{"formula": "Mn2AlNbS6", "sg": "R3", "case": "on the lattice of Cd2AlNbS6", "xc": "GGA-PBE", "max. atomic spin moment ms [μ_B]": 4.323}
{"formula": "AlGa2N4Sc", "sg": "Pm", "xc": "PET-MAD-S 1.6 (machine-learned potential)", "wavenumber of the lowest-lying optical phonon at the Brillouin zone centre (negative if imaginary) [cm⁻¹]": 137.1}
{"formula": "lanthanum manganite (LaMnO3)", "sg": "Pm-3m", "case": "at 9 GPa", "xc": "GGA-PBE", "cell length a [Å]": 3.840, "density [g cm⁻³]": 7.090, "average nearest-neighbor distance [Å]": 2.079, "min. O–1NN distance [Å]": 1.920, "maximum distance from O to its first-shell neighbors [Å]": 1.920, "relative volume change [%]": -4.698, "experimental value": "LaMnO3 (Pnma) at ambient pressure: density 6.84 g/cm³"}
{"formula": "Mo2N2TaW", "sg": "P2_1/m", "case": "+3% uniaxial strain along [100]", "xc": "r²SCAN", "DOS near EF (about ±0.4 eV) [states/eV per atom]": 0.314}
{"formula": "CoNiPdRu", "sg": "Pmmm", "case": "+3% biaxial strain in the (001) plane", "xc": "GGA-PBE", "mean atomic volume [A^3/atom]": 13.4}
{"formula": "Pb2S2SeSn", "sg": "I4mm", "case": "+1.5% uniaxial strain along [100]", "xc": "GGA-PBEsol", "mean atomic volume [A^3/atom]": 26.1}
{"formula": "FePdPt", "sg": "P3m1", "xc": "EAM (force field)", "remark": "not the ground state", "wavenumber of the lowest-lying optical phonon at the Brillouin zone centre (negative if imaginary) [cm⁻¹]": 72.98}
{"formula": "ZrSi", "sg": "Cmmm", "xc": "LAK", "remark": "doubtful: it includes the strain energy of another functional's geometry", "heat of formation [eV per atom]": -0.41, "experimental value": "ZrSi (phase not stated): formation enthalpy -35.4 kcal/mol (298 K)"}
{"formula": "CdHgSTe", "sg": "P3m1", "case": "-1.5% biaxial strain in the (0001) plane, other dimensions held", "xc": "Stillinger-Weber (force field)", "wavenumber of the lowest-lying optical phonon at the Brillouin zone centre (negative if imaginary) [cm⁻¹]": 56.10}
{"formula": "hafnium monosilicide (HfSi)", "sg": "Pm-3m", "xc": "r²SCAN", "remark": "doubtful: it includes the strain energy of another functional's geometry", "energy per atom referenced to the Pnma structure [meV atom⁻¹]": 662.2}
{"formula": "Se2SnZn", "case": "atomically thin sheet", "xc": "r²SCAN", "average nearest-neighbor distance [Å]": 2.554, "vertical distance between the top and bottom atoms [Å]": 4.886, "cell length a [Å]": 3.999, "average nearest-neighbor distance at the 3-coordinate Se site [Å]": 2.554}
{"formula": "GaIn5N6", "sg": "P31m", "xc": "r²SCAN", "c33 [GPa]": 250.4, "c44 [GPa]": 56.68, "Voigt-Reuss-Hill Poisson ratio ν_VRH": 0.313, "empirically predicted hardness HV [GPa]": 9.577, "isotropic aggregate VP [km s⁻¹]": 5.847, "transverse sound velocity vt of the polycrystalline aggregate [km s⁻¹]": 3.053}
{"formula": "Co7Fe2Pt", "sg": "P3m1", "xc": "GGA-PBE", "heat of formation [eV per atom]": 0.07}
{"formula": "Ti2SiGe", "sg": "Pmmm", "case": "+2.4% biaxial strain in the (100) plane", "xc": "LDA", "mean atomic volume [A^3/atom]": 14.9}
{"formula": "GaInS2", "sg": "P-6m2", "xc": "PET-OMat-S+D3(BJ) (machine-learned potential)", "heat of formation [eV per atom]": -0.64}
{"formula": "perovskite potassium nickel trifluoride", "sg": "Pm-3m", "case": "+1.6% biaxial strain in the (001) plane", "xc": "r²SCAN", "remark": "doubtful", "wavenumber of the lowest-lying optical phonon at the Brillouin zone centre (negative if imaginary) [cm⁻¹]": 151.8}